DFT results

We ran r2SCAN with HSE06's shift on glassy La₀.₄Y₀.₃₉Ta₀.₂₁Ox (remark: a learned potential made the glass) and found that its calculated band gap energy by the Tauc method is 5.08 eV and its real part of the refractive index at 633 nm is 2.053.
When glassy Al₀.₇₅Mg₀.₂₅Ox is calculated with r2SCAN with HSE06's shift (remark: a learned potential made the glass), the calculated band gap energy by the Tauc method is 5.24 eV and the real part of the refractive index at 633 nm is 1.657.